{"formula": "TbHo2BiO3", "sg": "C2/m", "case": "temperature: 300", "xc": "r2SCAN", "r2SCAN-BTE phonon thermal conductivity at room temperature, maximised over all directions [W/m·K]": 2.74, "direction-averaged phonon thermal conductivity of the isotopically pure crystal at room temperature from the Boltzmann transport equation with r2SCAN [W/m·K]": 2.04, "four-phonon scattering fraction for heat-carrying modes at room temperature from the Boltzmann transport equation with r2SCAN [%]": 18, "phonon mean free path at 50% cumulative lattice thermal conductivity at room temperature (BTE, r2SCAN) [nm]": 22.5, "κ_lat along the a axis at room temperature from the phonon Boltzmann equation in r2SCAN [W/m·K]": 1.88, "lattice thermal conductivity along the b axis at room temperature (BTE, r2SCAN) [W/m·K]": 2.74}
{"formula": "tetragonal BaLi2Se4Sn", "sg": "I-42m", "case": "temperature: 300", "xc": "r2SCAN", "r2SCAN-BTE phonon thermal conductivity at room temperature, maximised over all directions [W/m·K]": 2.10, "direction-averaged phonon thermal conductivity of the isotopically pure crystal at room temperature from the Boltzmann transport equation with r2SCAN [W/m·K]": 1.98, "four-phonon scattering fraction for heat-carrying modes at room temperature from the Boltzmann transport equation with r2SCAN [%]": 8, "phonon mean free path at 50% cumulative lattice thermal conductivity at room temperature (BTE, r2SCAN) [nm]": 18.2}
{"formula": "half-Heusler AsIrTi", "case": "temperature: 300", "xc": "r2SCAN", "r2SCAN-BTE phonon thermal conductivity at room temperature, maximised over all directions [W/m·K]": 25.08, "lowest directional κ_L at room temperature (r2SCAN, phonon BTE) [W/m·K]": 25.08, "lattice thermal conductivity anisotropy ratio κ_max/κ_min at room temperature (BTE, r2SCAN)": 1.00, "direction-averaged phonon thermal conductivity of the isotopically pure crystal at room temperature from the Boltzmann transport equation with r2SCAN [W/m·K]": 25.44, "mean relative phonon linewidth at room temperature (BTE, r2SCAN) [%]": 0.4, "wave-like tunneling fraction of the lattice thermal conductivity at room temperature from the Boltzmann transport equation with r2SCAN [%]": 0.0}
{"formula": "orthorhombic lanthanum rhodate (LaRhO3)", "sg": "Pnma", "case": "temperature: 300", "xc": "r2SCAN", "r2SCAN-BTE phonon thermal conductivity at room temperature, maximised over all directions [W/m·K]": 6.38, "κ_lat along the lowest-conductivity axis (T = 300 K, r²SCAN) [W/m·K]": 5.84, "ratio of the largest to the smallest principal lattice thermal conductivity at room temperature calculated with r2SCAN": 1.1, "direction-averaged phonon thermal conductivity of the isotopically pure crystal at room temperature from the Boltzmann transport equation with r2SCAN [W/m·K]": 6.12, "mean relative phonon linewidth at room temperature (r2SCAN) [%]": 2.1, "wave-like tunneling fraction of the lattice thermal conductivity at room temperature from the Boltzmann transport equation with r2SCAN [%]": 6}
{"formula": "orthorhombic CsO6TaW", "sg": "Ima2", "case": "temperature: 300", "xc": "r2SCAN", "r2SCAN-BTE phonon thermal conductivity at room temperature, maximised over all directions [W/m·K]": 3.35, "direction-averaged phonon thermal conductivity of the isotopically pure crystal at room temperature from the Boltzmann transport equation with r2SCAN [W/m·K]": 3.18, "four-phonon scattering fraction for heat-carrying modes at room temperature from the Boltzmann transport equation with r2SCAN [%]": 16, "phonon mean free path at 50% cumulative lattice thermal conductivity at room temperature (BTE, r2SCAN) [nm]": 7.5}
{"formula": "Na2Nb2TeS3", "sg": "P3m1", "case": "temperature: 300", "xc": "r2SCAN", "r2SCAN-BTE phonon thermal conductivity at room temperature, maximised over all directions [W/m·K]": 12.41, "κ_lat along the lowest-conductivity axis (T = 300 K, r²SCAN) [W/m·K]": 1.69, "ratio of the largest to the smallest principal lattice thermal conductivity at room temperature calculated with r2SCAN": 7.4, "direction-averaged phonon thermal conductivity of the isotopically pure crystal at room temperature from the Boltzmann transport equation with r2SCAN [W/m·K]": 8.98, "mean relative phonon linewidth at room temperature (r2SCAN) [%]": 0.9, "wave-like tunneling fraction of the lattice thermal conductivity at room temperature from the Boltzmann transport equation with r2SCAN [%]": 1}
{"formula": "trigonal As4Ca3Cu2Mg2", "sg": "P-3m1", "case": "temperature: 300", "xc": "r2SCAN+rVV10", "r2SCAN-BTE phonon thermal conductivity at room temperature, maximised over all directions [W/m·K]": 5.13, "lattice thermal conductivity along the least conductive direction at room temperature (dispersion-corrected r2SCAN) [W/m·K]": 2.78, "lattice thermal conductivity anisotropy κ_max/κ_min at room temperature (dispersion-corrected r2SCAN)": 1.8, "direction-averaged phonon thermal conductivity of the isotopically pure crystal at room temperature from the Boltzmann transport equation with r2SCAN [W/m·K]": 4.40, "mean relative phonon linewidth at room temperature (BTE, r2SCAN) [%]": 1.2, "wave-like tunneling fraction of the lattice thermal conductivity at room temperature from the Boltzmann transport equation with r2SCAN [%]": 4}
{"formula": "monoclinic Na5O5Ta", "sg": "C2/c", "case": "temperature: 300", "xc": "r2SCAN", "r2SCAN-BTE phonon thermal conductivity at room temperature, maximised over all directions [W/m·K]": 3.73, "direction-averaged phonon thermal conductivity of the isotopically pure crystal at room temperature from the Boltzmann transport equation with r2SCAN [W/m·K]": 3.06, "four-phonon scattering fraction for heat-carrying modes at room temperature from the Boltzmann transport equation with r2SCAN [%]": 8, "phonon mean free path at 50% cumulative lattice thermal conductivity at room temperature (BTE, r2SCAN) [nm]": 19.5}